Crystal, Case, Functional, Length of the new Si-Si bond in the product [Å]
H-covered Si(001)-2×1, "reaction Si(SiH3)4(g) + H* → Si(SiH3)3* + SiH4(g) (exchange with a surface group; the two bonds swap partners) at a surface Si atom, 2.36 nm² cell", r²SCAN+rVV10, 2.36